Relaxed structures from a DFT study of these cases:
- bulk polar (Pca21) Hf0.5Zr0.5O2; ordered alloy, stress-free
- bulk bcc Mo; stress-free
- a shorted capacitor of polar (Pca21) Hf0.5Zr0.5O2 (001) between Mo(110) electrodes; 8 cation planes thick, ordered alloy, bcc Mo strained to fit the film, abrupt single-domain model

They can include metastable forms, forms that only their symmetry keeps from distorting, and reference structures, such as a clean host or a free molecule. Many lattices were held, and may come from another functional. Learned potentials proposed many of the starting structures, and made any amorphous part.

A periodic stack of film and electrode (21 Hf, 55 Mo, 96 O and 27 Zr atoms), relaxed in r2SCAN+rVV10 with its third lattice vector free:
199
Lattice="5.2453 0 0 0.0046 15.1053 0 1.1447 -2.377 31.6461" pbc="T T T"
Zr 2.578 2.536 0
Hf 5.127 4.997 0.06
O 0.791 1.591 0.567
O 3.407 5.978 0.629
O 3.406 11.024 0.642
O 0.777 11.63 0.719
O 3.468 0.96 0.759
O 0.83 6.602 0.802
O 1.438 3.96 1.096
O 4.032 8.58 1.142
O 4.073 3.595 1.2
O 1.393 9.073 1.16
O 4.033 13.614 1.174
O 1.389 14.112 1.175
Hf 0.194 2.576 2.445
Zr 2.819 -0.096 2.513
Zr 2.789 4.994 2.47
Hf 0.192 7.68 2.493
Zr 2.807 10.035 2.46
Hf 0.193 12.683 2.474
O 1.955 1.639 3.121
O 4.592 0.914 3.196
O 4.563 5.969 3.156
O 1.941 6.685 3.197
O 4.582 10.995 3.176
O 1.959 11.731 3.164
O 3.862 3.601 3.701
O 1.213 3.983 3.668
O 3.875 8.641 3.71
O 1.242 9.048 3.721
O 3.897 13.649 3.733
O 1.246 14.062 3.73
Hf 5.101 -0.088 5.021
Zr 2.479 2.611 4.994
Hf 5.093 4.957 4.982
Zr 2.475 7.659 5.022
Hf 5.093 9.992 5.009
Zr 2.476 12.679 5.03
O 3.324 0.882 5.65
O 0.704 1.63 5.675
O 3.337 5.927 5.654
O 0.699 6.667 5.686
O 3.331 10.955 5.671
O 0.698 11.702 5.689
O 4.048 3.581 6.236
O 1.403 3.997 6.225
O 4.045 8.617 6.262
O 1.396 9.035 6.263
O 4.043 13.649 6.267
O 1.399 14.062 6.263
Zr 2.809 -0.068 7.542
Hf 5.437 2.63 7.515
Zr 2.813 4.973 7.523
Hf 5.442 7.664 7.536
Hf 5.435 12.692 7.54
Zr 2.817 9.998 7.552
O 4.592 0.911 8.189
O 1.962 1.669 8.164
O 4.593 5.946 8.193
O 1.968 6.705 8.175
O 4.593 10.976 8.211
O 1.967 11.737 8.174
O 3.891 3.588 8.766
O 1.246 4.006 8.768
O 3.898 8.616 8.8
O 1.252 9.039 8.802
O 3.892 13.655 8.79
O 1.248 14.072 8.787
Hf 5.09 -0.083 10.05
Zr 2.475 2.621 10.047
Hf 5.098 4.964 10.041
Zr 2.472 7.658 10.08
Hf 5.091 9.979 10.075
Zr 2.472 12.677 10.066
O 3.31 0.874 10.678
O 0.684 1.648 10.693
O 3.317 5.908 10.672
O 0.689 6.688 10.712
O 3.309 10.934 10.691
O 0.678 11.72 10.7
O 4.036 3.581 11.291
O 1.395 4.004 11.303
O 4.033 8.603 11.343
O 1.386 9.044 11.34
O 4.033 13.647 11.316
O 1.383 14.068 11.31
Hf 5.434 2.634 12.543
Zr 2.804 -0.083 12.568
Zr 2.824 4.989 12.57
Hf 5.463 7.665 12.6
Zr 2.827 10.003 12.612
Hf 5.43 12.674 12.572
O 1.995 11.777 13.15
O 4.597 0.895 13.199
O 1.968 1.681 13.157
O 4.649 5.898 13.171
O 2.025 6.754 13.159
O 4.631 10.918 13.181
O 1.239 -1.023 13.84
O 3.914 3.573 13.819
O 1.262 4.003 13.84
O 3.885 13.627 13.844
O 3.935 8.591 13.891
O 1.285 9.061 13.896
Zr 2.468 2.593 15.041
Hf 5.03 -0.099 15.059
Hf 5.101 4.955 15.069
Zr 2.482 7.687 15.142
Hf 5.072 9.967 15.127
Zr 2.395 12.694 15.099
O 3.253 0.831 15.624
O 3.317 5.889 15.56
O 0.682 6.731 15.564
O 3.245 10.901 15.561
O 0.601 11.769 15.564
O 0.667 1.633 15.704
O 3.956 3.559 16.332
O 1.226 -0.969 16.409
O 1.4 3.966 16.413
O 3.913 13.647 16.403
O 3.981 8.603 16.497
O 1.32 9.067 16.477
Zr 5.369 2.603 17.502
Zr 2.869 5.003 17.512
Zr 2.753 -0.176 17.63
Zr 5.483 7.541 17.579
Zr 2.776 10.124 17.567
Zr 5.349 12.683 17.58
O 4.947 5.57 17.796
O 2.218 6.858 17.882
O 2.033 12.009 17.866
O 4.658 10.819 17.95
O 3.886 1.381 18.124
O 1.275 1.186 18.498
Mo 5.268 5.304 19.885
Mo 2.55 6.945 19.994
Mo 1.863 12.303 19.989
Mo 4.601 10.856 20.065
Mo 4.162 -1.447 20.181
Mo 1.208 -0.147 20.15
Mo 3.754 1.313 20.218
Mo 0.967 2.606 20.179
Mo 3.163 4.04 20.253
Mo 4.899 8.167 20.275
Mo 2.169 9.508 20.284
Mo 2.688 -0.786 22.295
Mo 5.093 0.6 22.314
Mo 2.214 1.947 22.337
Mo 4.604 3.358 22.318
Mo 1.688 4.749 22.271
Mo 4.074 6.08 22.281
Mo 1.197 7.399 22.261
Mo 3.602 8.828 22.314
Mo 6.004 10.247 22.296
Mo 3.174 11.607 22.273
Mo 5.577 12.94 22.273
Mo 4.577 10.904 24.447
Mo 4.11 -1.465 24.477
Mo 1.249 -0.113 24.491
Mo 3.645 1.28 24.495
Mo 6.031 2.667 24.486
Mo 3.14 4.037 24.492
Mo 5.521 5.396 24.485
Mo 2.677 6.768 24.46
Mo 5.06 8.14 24.474
Mo 2.183 9.512 24.457
Mo 1.734 12.278 24.456
Mo 3.612 8.816 26.62
Mo 6.036 10.205 26.623
Mo 3.158 11.563 26.62
Mo 2.669 -0.767 26.679
Mo 5.054 0.557 26.7
Mo 2.174 1.934 26.659
Mo 4.558 3.319 26.691
Mo 1.736 4.759 26.71
Mo 4.096 6.093 26.686
Mo 1.219 7.454 26.699
Mo 5.517 12.96 26.665
Mo 3.248 3.968 28.71
Mo 4.547 10.785 28.66
Mo 1.814 12.311 28.676
Mo 6.065 2.652 28.766
Mo 5.029 8.226 28.756
Mo 4.132 -1.577 28.907
Mo 1.102 -0.244 28.922
Mo 3.583 1.141 28.866
Mo 5.517 5.292 28.925
Mo 2.679 6.946 28.879
Mo 2.112 9.5 28.877
O 2.483 2.6 30.128
O 4.532 6.799 30.246
O 5.295 1.334 30.253
O 1.868 11.084 30.381
O 4.463 11.931 30.415
O 1.79 5.961 30.455
Zr 3.592 5.275 31.592
Hf 6.222 7.62 31.606
Zr 3.578 10.333 31.595
Hf 6.211 12.605 31.568

A periodic stack of film and electrode (21 Hf, 55 Mo, 96 O and 27 Zr atoms), relaxed in r2SCAN+rVV10 with its third lattice vector free:
199
Lattice="5.2453 0 0 0.0046 15.1053 0 -1.1585 3.7967 31.683" pbc="T T T"
O 3.397 11.058 0.623
O 3.443 5.988 0.687
O 0.822 6.565 0.731
O 0.764 11.627 0.692
O 3.42 0.992 0.797
O 0.824 1.531 0.755
O 4.032 8.587 1.092
O 1.39 9.04 1.072
O 4.077 3.556 1.182
O 1.458 3.982 1.181
O 4.003 13.619 1.159
O 1.377 14.069 1.193
Hf 0.166 7.652 2.419
Zr 2.772 10.034 2.395
Hf 0.161 12.691 2.445
Hf 0.195 2.58 2.467
Zr 2.809 4.988 2.465
Zr 2.78 15.039 2.49
O 4.555 0.935 3.24
O 1.924 1.617 3.232
O 4.563 5.995 3.208
O 1.923 6.674 3.17
O 4.534 11.013 3.169
O 1.909 11.694 3.174
O 3.857 3.611 3.717
O 1.214 3.982 3.715
O 3.836 8.655 3.662
O 1.197 9.024 3.661
O 3.854 13.666 3.717
O 1.202 14.039 3.731
Zr 2.471 2.616 5.009
Hf -0.154 4.954 4.986
Zr 2.47 7.648 4.965
Hf -0.165 9.993 4.953
Zr 2.461 12.678 4.995
Hf -0.157 15.028 5.009
O 3.327 0.899 5.706
O 0.702 1.611 5.733
O 3.331 5.944 5.682
O 0.709 6.647 5.707
O 3.337 10.975 5.688
O 0.702 11.667 5.722
O 4.05 8.627 6.227
O 1.403 9.019 6.222
O 4.046 3.594 6.257
O 1.398 3.987 6.254
O 4.042 13.651 6.259
O 1.403 14.042 6.263
Hf 0.178 2.624 7.524
Zr 2.799 4.973 7.518
Hf 0.18 7.657 7.498
Zr 2.793 10 7.505
Hf 0.178 12.692 7.521
Zr 2.799 15.042 7.532
O 1.942 1.657 8.208
O 4.565 5.97 8.226
O 1.938 6.69 8.202
O 1.927 11.696 8.242
O 4.577 16.024 8.226
O 4.549 11.011 8.259
O 3.866 3.601 8.784
O 1.223 4.003 8.786
O 3.86 8.638 8.778
O 1.22 9.027 8.774
O 3.868 13.663 8.788
O 1.224 14.053 8.793
Hf -0.171 4.962 10.043
Zr 2.46 7.639 10.045
Hf -0.155 9.988 10.033
Hf -0.159 15.034 10.046
Zr 2.452 2.627 10.054
Zr 2.476 12.688 10.062
O 0.674 1.647 10.723
O 3.306 5.927 10.716
O 0.672 6.682 10.731
O 3.303 15.986 10.69
O 3.369 10.993 10.808
O 0.716 11.658 10.811
O 4.019 3.592 11.315
O 1.374 4.011 11.315
O 4.048 8.638 11.324
O 1.402 9.026 11.328
O 4.048 13.654 11.316
O 1.398 14.052 11.313
Hf 0.179 2.647 12.568
Zr 2.8 4.959 12.589
Hf 0.182 7.645 12.572
Zr 2.807 9.978 12.581
Hf 0.197 12.699 12.577
Zr 2.806 15.081 12.561
O 1.973 1.716 13.165
O 4.587 5.932 13.218
O 1.966 6.733 13.185
O 4.628 15.986 13.167
O 1.949 11.703 13.267
O 4.489 11.097 13.556
O 3.879 3.564 13.848
O 3.924 13.682 13.826
O 1.279 14.046 13.829
O 1.228 4.029 13.855
O 3.89 8.638 13.868
O 1.244 9.048 13.89
Zr 2.578 12.695 15.049
Hf -0.176 15.073 15.048
Zr 2.401 2.653 15.114
Hf -0.221 4.947 15.108
Zr 2.413 7.563 15.11
Hf -0.151 9.905 15.157
O 3.234 15.956 15.537
O 3.198 5.816 15.605
O 0.62 16.795 15.608
O 0.591 6.704 15.701
O 1.093 11.465 15.812
O 1.376 13.954 16.257
O 3.925 3.532 16.413
O 1.218 4.051 16.426
O 3.908 8.612 16.375
O 3.871 11.229 16.409
O 4.018 13.745 16.428
O 1.329 8.941 16.523
Hf 0.21 12.566 17.347
Zr 2.706 15.142 17.532
Hf 0.115 2.611 17.599
Zr 2.755 4.776 17.693
Hf 0.061 7.649 17.662
Zr 2.775 9.905 17.681
O 2.032 17.029 17.866
O -0.648 15.897 17.951
O 4.093 6.16 18.079
O 1.453 6.306 18.439
O 1.654 11.449 18.442
O 1.141 14.019 18.691
Mo -0.497 15.912 20.047
Mo 2.041 17.353 20.003
Mo 0.693 10.28 20.074
Mo 4.355 3.539 20.192
Mo 1.433 4.902 20.165
Mo 4.009 6.283 20.194
Mo 1.297 7.653 20.16
Mo 3.681 8.987 20.179
Mo 3.041 11.77 20.155
Mo 0.03 13.095 20.297
Mo 2.437 14.501 20.304
Mo 0.612 2.827 22.272
Mo 2.971 4.224 22.306
Mo 0.151 5.607 22.316
Mo 2.535 6.956 22.325
Mo -0.309 8.312 22.344
Mo 2.057 9.71 22.309
Mo -0.788 11.037 22.321
Mo 1.575 12.409 22.331
Mo 3.949 13.812 22.314
Mo 1.067 15.226 22.288
Mo 3.458 16.587 22.273
Mo 2.064 17.261 24.444
Mo -0.811 3.536 24.467
Mo 1.556 4.898 24.502
Mo 3.941 6.261 24.537
Mo 1.094 7.644 24.515
Mo 3.465 8.995 24.527
Mo 0.604 10.376 24.494
Mo 3.006 11.758 24.496
Mo 0.155 13.125 24.474
Mo 2.532 14.507 24.499
Mo -0.33 15.875 24.464
Mo 1.124 15.173 26.619
Mo 3.538 16.548 26.629
Mo 0.643 17.924 26.634
Mo 2.995 4.196 26.675
Mo 0.136 5.615 26.743
Mo -0.425 8.32 26.711
Mo 2.002 9.706 26.687
Mo -0.818 11.096 26.666
Mo 1.572 12.438 26.697
Mo 3.965 13.803 26.7
Mo 2.455 6.917 26.763
Mo -0.654 3.508 28.712
Mo 2.11 17.11 28.662
Mo 3.222 9.082 28.774
Mo 0.386 10.395 28.837
Mo 2.605 14.556 28.794
Mo 1.783 4.685 28.938
Mo 0.872 7.815 28.885
Mo 3.022 11.595 28.929
Mo 0.324 13.264 28.854
Mo -0.34 15.837 28.876
Mo 3.928 6.043 28.965
O -0.442 11.951 30.245
O 2.446 7.884 30.335
O 2.137 13.039 30.276
O -0.481 17.349 30.411
O 2.081 18.199 30.445
O -0.279 7.095 30.484
Zr 1.374 6.393 31.638
Zr 3.99 8.71 31.644
Zr 1.3 11.389 31.597
Zr 3.89 13.825 31.575
Zr 1.25 16.551 31.585
Zr 3.876 18.85 31.638
